Simulation summary

Task: estimate the ωB97M-V/C-PCM//B3LYP-D4 result for the aqueous oxidation of the Ge-Ge bond of Ge(OH)F2-GeH3 (a cluster model of germanium) by peracetic acid (3 further explicit waters, etchant at 1 mol/L, multistep oxidation) (remark: this method missed its lab check; the change with temperature is unreliable; B3LYP-D4 and ωB97M-V disagree, so the saddle may be misplaced; ωB97M-V's barriers for Ge and SiGe are far above those from measured etch rates).
Answer: common logarithm of the transition-state theory (TST) rate per bond per second in 1 molar etchant at 80 °C -3.5

Q: What does ωB97M-V/C-PCM//B3LYP-D4 give for the aqueous cleavage of the Si-O bond of Si-OH at a corner of the cage Si4O6, whose other corners bear H (a cluster model of SiO2) by OH⁻ (3 further explicit waters, etchant at 1 mol/L, associative path) (remark: this method missed its lab check; the change with temperature is unreliable)?
A: The common logarithm of the transition-state theory (TST) rate per bond per second in 1 molar etchant at 80 °C is 2.8.

Task: estimate the LC-ωPBE-D3(BJ)/SMD//B3LYP-D4 result for the Si-N bond-breaking reaction in wet etching of silicon nitride by aqueous H$_{3}$PO$_{4}$ plus H$_{3}$O⁺ (cluster model Si(NHSiH$_{3}$)$_{2}$(NH$_{2}$)-NHSiH$_{3}$) (3 further explicit waters, etchant at 1 mol/L, its parts already together, associative path) (remark: this method missed its lab check; the change with temperature is unreliable; ωB97M-V's Si-N barriers are far below those from measured etch rates).
Answer: log10 of the reaction rate per bond in 1/s from the Eyring equation at 80 °C with the preassociated etchant complex at 1 M 6.9 and log10 of the reaction rate per bond in 1/s from the Eyring equation at 160 °C with the preassociated etchant complex at 1 M 7.6

Q: What does PBE0-D3(BJ)/SMD//B3LYP-D4 give for NH$_{3}$-mediated hydrolytic Ge–Ge scission of Ge(GeH$_{3}$)$_{2}$(OH)-GeH$_{3}$, a cluster model for germanium, in water (3 further explicit waters, etchant at 1 mol/L, associative path) (remark: this method missed its lab check; the change with temperature is unreliable; ωB97M-V's barriers for Ge and SiGe are far above those from measured etch rates)?
A: The common logarithm of the transition-state theory (TST) rate per bond per second in 1 molar etchant at 80 °C is -4.9.

Task: estimate the ωB97M-V/C-PCM//B3LYP-D4 result for In-P bond breaking by H2O in the water-solvated In(OH)$_{2}$(H$_{2}$O)-PH$_{2}$ cluster model of InP (3 further explicit waters, in pure water, hydrolysis) (remark: this method missed its lab check; the change with temperature is unreliable; the metal has fewer neighbors than in many solids, so may react far more easily than its film; the metal may hold too few waters; ωB97M-V's barriers on metals are below measured ones).
Answer: log10 of the reaction rate per bond in 1/s from the Eyring equation for pure water at 80 °C -2.7 and log10 of the reaction rate per bond in 1/s from the Eyring equation for pure water at 160 °C 0.1

Q: What does r2SCAN-D4/SMD//B3LYP-D4 give for the aqueous cleavage of the Ta-O bond of TaO(OH)2-OTaO(OH)2 (a cluster model of Ta2O5) by H3PO4 (3 further explicit waters, etchant at 1 mol/L, a path on which the metal first binds the new group) (remark: this method missed its lab check; the change with temperature is unreliable; the metal has fewer neighbors than in many solids, so may react far more easily than its film; the metal may hold too few waters; ωB97M-V's barriers on metals are below measured ones; forms with a further bridge, which can be much lower, were left out)?
A: The common logarithm of the transition-state theory (TST) rate per bond per second in 1 molar etchant at 80 °C is 3.6 and the common logarithm of the transition-state theory (TST) rate per bond per second in 1 molar etchant at 160 °C is 5.1.

Task: estimate the PBE0-D3(BJ)/SMD//B3LYP-D4 result for the aqueous oxidation of the Si-B bond of SiH2(OH)-BH3⁻ (a cluster model of boron-doped silicon) by H2O2 with F⁻ (3 further explicit waters, etchant at 1 mol/L, its parts already together, one-step oxidation) (remark: this method missed its lab check; the change with temperature is unreliable; continuum solvation is poor at so high a charge).
Answer: log10 of the reaction rate per bond in 1/s from the Eyring equation at 80 °C with the preassociated etchant complex at 1 M -7.1

Q: What does PBE0-D3(BJ)/SMD//B3LYP-D4 give for Si-H bond oxidation of Si(OH)$_{3}$-H by H$_{2}$O$_{2}$/HF in water (3 further explicit waters, etchant at 1 mol/L, its parts already together, multistep oxidation) (remark: this method missed its lab check; the change with temperature is unreliable)?
A: The log10 of the reaction rate per bond in 1/s from the Eyring equation at 80 °C with the preassociated etchant complex at 1 M is -3.0.

Task: estimate the PBE0-D3(BJ)/SMD//B3LYP-D4 result for the etch reaction of GeH(GeH$_{3}$)$_{2}$-GeH$_{3}$ with NH$_{4}$⁺/HF$_{2}$⁻ (germanium cluster model, Ge-Ge bond breaking, aqueous) (3 further explicit waters, etchant at 1 mol/L, its parts already together, direct path with no adduct) (remark: this method missed its lab check; the change with temperature is unreliable; rough, as its top isn't a saddle; ωB97M-V's barriers for Ge and SiGe are far above those from measured etch rates).
Answer: log10 of the reaction rate per bond in 1/s from the Eyring equation at 80 °C with the preassociated etchant complex at 1 M -12.7

Task: estimate the PBE0-D3(BJ)/SMD//B3LYP-D4 result for the breaking of the silicon-silicon bond in Si(SiH$_{3}$)F$_{2}$-SiH$_{3}$ (a molecular model of silicon) by the HF$_{2}$⁻ ion in water (1 further explicit water, etchant at 1 mol/L, associative path) (remark: this method missed its lab check; the change with temperature is unreliable; with so few waters the barrier may be far off).
Answer: common logarithm of the transition-state theory (TST) rate per bond per second in 1 molar etchant at 80 °C 2.0

Q: What does r2SCAN-D4/SMD//B3LYP-D4 give for the reaction SiH$_{2}$(SiH$_{3}$)-SiH$_{3}$ + F⁻ (Si-Si cleavage, aqueous, Si cluster model) (no further explicit waters, etchant at 1 mol/L, associative path) (remark: this method missed its lab check; the change with temperature is unreliable; rough, as its top isn't a saddle; with so few waters the barrier may be far off)?
A: The common logarithm of the transition-state theory (TST) rate per bond per second in 1 molar etchant at 80 °C is 4.0.

Q: What does PBE0-D3(BJ)/SMD//B3LYP-D4 give for cleavage of the Si–C bond in Si(OH)$_{3}$-CH$_{3}$, a molecular model of low-k organosilicate glass, by the OH⁻ ion in water (no further explicit waters, etchant at 1 mol/L, associative path) (remark: this method missed its lab check; the change with temperature is unreliable; B3LYP-D4 and ωB97M-V disagree, so the saddle may be misplaced; with so few waters the barrier may be far off)?
A: The common logarithm of the transition-state theory (TST) rate per bond per second in 1 molar etchant at 80 °C is -4.3.

Q: What does r2SCAN-D4/SMD//B3LYP-D4 give for the wet-etch step in which aqueous H$_{2}$O$_{2}$ breaks the Al-O bond of the Al$_{2}$O$_{3}$ cluster model Al(OH)$_{2}$(H$_{2}$O)-OAl(OH)$_{2}$(H$_{2}$O) while keeping its own O-O bond (3 further explicit waters, etchant at 1 mol/L, a path on which the metal first binds the new group) (remark: this method missed its lab check; the change with temperature is unreliable; the metal has fewer neighbors than in many solids, so may react far more easily than its film; the metal may hold too few waters; ωB97M-V's barriers on metals are below measured ones; forms with a further bridge, which can be much lower, were left out)?
A: The common logarithm of the transition-state theory (TST) rate per bond per second in 1 molar etchant at 80 °C is 6.1.

Q: What does LC-ωPBE-D3(BJ)/SMD//B3LYP-D4 give for aqueous-phase scission of the silicon–oxygen bond in Si(OH)$_{2}$F-OSiH$_{3}$ (a molecular model for SiO$_{2}$) by the F⁻ ion (4 further explicit waters, etchant at 1 mol/L, associative path) (remark: this method missed its lab check; the change with temperature is unreliable)?
A: The common logarithm of the transition-state theory (TST) rate per bond per second in 1 molar etchant at 80 °C is 0.9.

Task: estimate the ωB97M-V/C-PCM//B3LYP-D4 result for the aqueous cleavage of the Si-O bond of Si(OH)$_{2}$-O in the ring Si(OH)$_{2}$O(SiH$_{2}$O)$_{3}$ (a cluster model of SiO$_{2}$) by H$_{3}$PO$_{4}$ with H$_{3}$O⁺ (3 further explicit waters, etchant at 1 mol/L, its parts already together, associative path) (remark: this method missed its lab check; the change with temperature is unreliable).
Answer: log10 of the reaction rate per bond in 1/s from the Eyring equation at 80 °C with the preassociated etchant complex at 1 M -0.3 and log10 of the reaction rate per bond in 1/s from the Eyring equation at 160 °C with the preassociated etchant complex at 1 M 0.0

Task: estimate the DLPNO-CCSD(T)/CBS//B3LYP-D4 plus ωB97M-V/SMD solvation result for the aqueous cleavage of the Si-O bond of SiF3-OSiH3 (a cluster model of SiO2) by F⁻ (4 further explicit waters, etchant at 1 mol/L, associative path) (remark: this method missed its lab check; the change with temperature is unreliable).
Answer: common logarithm of the transition-state theory (TST) rate per bond per second in 1 molar etchant at 80 °C 5.8

Task: estimate the LC-ωPBE-D3(BJ)/SMD//B3LYP-D4 result for the cleavage of the Si–H bond in Si(SiH$_{3}$)$_{3}$-H (Si cluster model) by aqueous OH⁻ (6 further explicit waters, etchant at 1 mol/L, associative path) (remark: this method missed its lab check; the change with temperature is unreliable).
Answer: common logarithm of the transition-state theory (TST) rate per bond per second in 1 molar etchant at 80 °C -1.2

Q: What does r2SCAN-D4/SMD//B3LYP-D4 give for the aqueous cleavage of the Si-F bond of Si(OH)3-F by acid hydrolysis with H3O⁺ (4 further explicit waters, etchant at 1 mol/L, associative path) (remark: this method missed its lab check; the change with temperature is unreliable; probably too high, as the hydronium must stay beside the bond)?
A: The common logarithm of the transition-state theory (TST) rate per bond per second in 1 molar etchant at 80 °C is -0.6 and the common logarithm of the transition-state theory (TST) rate per bond per second in 1 molar etchant at 160 °C is -0.1.

Task: estimate the r2SCAN-D4/SMD//B3LYP-D4 result for the attack of HF$_{2}$⁻, accompanied by NH$_{4}$⁺, that cleaves the Sn–O bond of Sn(OH)$_{3}$-OSn(OH)$_{3}$ (a molecular model of SnO$_{2}$) in water (3 further explicit waters, etchant at 1 mol/L, its parts already together, a path on which the metal first binds the new group) (remark: this method missed its lab check; the change with temperature is unreliable; the metal has fewer neighbors than in many solids, so may react far more easily than its film; the metal may hold too few waters; ωB97M-V's barriers on metals are below measured ones; forms with a further bridge, which can be much lower, were left out).
Answer: log10 of the reaction rate per bond in 1/s from the Eyring equation at 80 °C with the preassociated etchant complex at 1 M 5.0

Q: What does ωB97M-V/C-PCM//B3LYP-D4 give for the reaction in which HF, acting with the H$_{3}$O⁺ cation, splits the In–O bond of In(OH)$_{2}$(H$_{2}$O)–OSi(OH)$_{3}$ (a cluster model of indium silicate) in water (3 further explicit waters, etchant at 1 mol/L, its parts already together, a path on which the metal first binds the new group) (remark: this method missed its lab check; the change with temperature is unreliable; the metal has fewer neighbors than in many solids, so may react far more easily than its film; the metal may hold too few waters; ωB97M-V's barriers on metals are below measured ones; forms with a further bridge, which can be much lower, were left out)?
A: The log10 of the reaction rate per bond in 1/s from the Eyring equation at 80 °C with the preassociated etchant complex at 1 M is 7.6.

Task: estimate the ωB97M-V/C-PCM//B3LYP-D4 result for aqueous Ti–N bond cleavage by H2O in TiF$_{3}$-NHTi(OH)$_{3}$ (oxidized Ti nitride surface cluster) (3 further explicit waters, in pure water, hydrolysis) (remark: this method missed its lab check; the change with temperature is unreliable; the metal has fewer neighbors than in many solids, so may react far more easily than its film; the metal may hold too few waters; ωB97M-V's barriers on metals are below measured ones; forms with a further bridge, which can be much lower, were left out).
Answer: log10 of the reaction rate per bond in 1/s from the Eyring equation for pure water at 80 °C 8.3 and log10 of the reaction rate per bond in 1/s from the Eyring equation for pure water at 160 °C 9.3

Q: What does LC-ωPBE-D3(BJ)/SMD//B3LYP-D4 give for the Si(NH$_{2}$)F$_{2}$-N(SiH$_{3}$)$_{2}$ + NH$_{4}$⁺/HF$_{2}$⁻ reaction in water (Si–N cleavage, silicon nitride cluster model) (3 further explicit waters, etchant at 1 mol/L, its parts already together, associative path) (remark: this method missed its lab check; the change with temperature is unreliable; probably overstates the barrier, as another protonated group would leave first; ωB97M-V's Si-N barriers are far below those from measured etch rates)?
A: The log10 of the reaction rate per bond in 1/s from the Eyring equation at 80 °C with the preassociated etchant complex at 1 M is 5.6.

Task: estimate the ωB97M-V/C-PCM//B3LYP-D4 result for Si-O bond breaking by acid hydrolysis (H$_{3}$O⁺, aqueous) in the Si(OH)$_{3}$-OSi(OSiH$_{3}$)$_{3}$ cluster model of SiO$_{2}$ (3 further explicit waters, etchant at 1 mol/L, associative path) (remark: this method missed its lab check; the change with temperature is unreliable; probably too high, as the hydronium must stay beside the bond).
Answer: common logarithm of the transition-state theory (TST) rate per bond per second in 1 molar etchant at 80 °C -2.1 and common logarithm of the transition-state theory (TST) rate per bond per second in 1 molar etchant at 160 °C -1.4

Task: estimate the r2SCAN-D4/SMD//B3LYP-D4 result for the aqueous cleavage of the Si-H bond of SiH(SiH3)2-H (a cluster model of silicon) by OH⁻ with N(CH3)4⁺ (3 further explicit waters, etchant at 1 mol/L, its parts already together, associative path) (remark: this method missed its lab check; rough, as its top isn't a saddle).
Answer: log10 of the reaction rate per bond in 1/s from the Eyring equation at 25 °C with the preassociated etchant complex at 1 M 0.6

Task: estimate the LC-ωPBE-D3(BJ)/SMD//B3LYP-D4 result for Si-O bond breaking by H2O in the water-solvated Si(OH)$_{2}$F-OSi(OH)$_{3}$ cluster model of SiO$_{2}$ (no further explicit waters, etchant at 1 mol/L, associative path) (remark: this method missed its lab check; the change with temperature is unreliable).
Answer: log10 of the reaction rate per bond in 1/s from the Eyring equation for pure water at 80 °C -7.5 and log10 of the reaction rate per bond in 1/s from the Eyring equation for pure water at 160 °C -4.7

Task: estimate the LC-ωPBE-D3(BJ)/SMD//B3LYP-D4 result for the reaction in which HO$_{2}$⁻ in water oxidizes the silicon–silicon bond of the Si model cluster Si(SiH$_{3}$)(OH)$_{2}$-SiH$_{3}$ (4 further explicit waters, etchant at 1 mol/L, multistep oxidation) (remark: this method missed its lab check; the change with temperature is unreliable).
Answer: common logarithm of the transition-state theory (TST) rate per bond per second in 1 molar etchant at 80 °C 4.5

Task: estimate the LC-ωPBE-D3(BJ)/SMD//B3LYP-D4 result for Si-H bond oxidation of SiF$_{3}$-H by H$_{2}$O$_{2}$ together with F⁻ in water (3 further explicit waters, etchant at 1 mol/L, its parts already together, multistep oxidation) (remark: this method missed its lab check; the change with temperature is unreliable).
Answer: log10 of the reaction rate per bond in 1/s from the Eyring equation at 80 °C with the preassociated etchant complex at 1 M -1.1

Task: estimate the ωB97M-V/C-PCM//B3LYP-D4 result for the aqueous-phase attack of H2O on the oxide of SiGe (modeled by the Ge(OH)$_{3}$-OSiH$_{3}$ cluster) with rupture of the Ge–O bond (2 further explicit waters, in pure water, associative path) (remark: this method missed its lab check; the change with temperature is unreliable).
Answer: log10 of the reaction rate per bond in 1/s from the Eyring equation for pure water at 80 °C 0.8 and log10 of the reaction rate per bond in 1/s from the Eyring equation for pure water at 160 °C 1.1

Task: estimate the PBE0-D3(BJ)/SMD//B3LYP-D4 result for HF/H$_{3}$PO$_{4}$ etching of the Si–O bond of Si(OH)$_{2}$–O in the cyclic cluster Si(OH)$_{2}$O(SiH$_{2}$O) modelling strained SiO$_{2}$, in aqueous solution (3 further explicit waters, etchant at 1 mol/L, its parts already together, associative path) (remark: this method missed its lab check; the change with temperature is unreliable).
Answer: log10 of the reaction rate per bond in 1/s from the Eyring equation at 80 °C with the preassociated etchant complex at 1 M 8.1 and log10 of the reaction rate per bond in 1/s from the Eyring equation at 160 °C with the preassociated etchant complex at 1 M 7.2

Task: estimate the ωB97M-V/C-PCM//B3LYP-D4 result for the aqueous cleavage of the Sn-O bond of Sn(OH)3-OGa(OH)2(H2O) (a cluster model of an oxide of In, Ga, Zn or Sn, such as IGZO or ITO) by acid hydrolysis with H3O⁺ (3 further explicit waters, etchant at 1 mol/L, hydrolysis) (remark: this method missed its lab check; the change with temperature is unreliable; the metal has fewer neighbors than in many solids, so may react far more easily than its film; the metal may hold too few waters; ωB97M-V's barriers on metals are below measured ones; forms with a further bridge, which can be much lower, were left out).
Answer: common logarithm of the transition-state theory (TST) rate per bond per second in 1 molar etchant at 80 °C 4.5 and common logarithm of the transition-state theory (TST) rate per bond per second in 1 molar etchant at 160 °C 5.8

Task: estimate the PBE0-D3(BJ)/SMD//B3LYP-D4 result for the aqueous cleavage of the Ge-F bond of Ge(OH)3-F by F⁻ (3 further explicit waters, etchant at 1 mol/L, associative path) (remark: this method missed its lab check; the change with temperature is unreliable).
Answer: common logarithm of the transition-state theory (TST) rate per bond per second in 1 molar etchant at 80 °C 8.1

Q: What does DLPNO-CCSD(T)/CBS//B3LYP-D4 plus ωB97M-V/SMD solvation give for the aqueous cleavage of the Si-N bond of SiH3-NHSiH3 (a cluster model of hydrogen-rich nitride or polysilazane) by F⁻ (3 further explicit waters, etchant at 1 mol/L, associative path) (remark: this method missed its lab check; rough, as its top isn't a saddle; ωB97M-V's Si-N barriers are far below those from measured etch rates)?
A: The common logarithm of the transition-state theory (TST) rate per bond per second in 1 molar etchant at 25 °C is -1.4.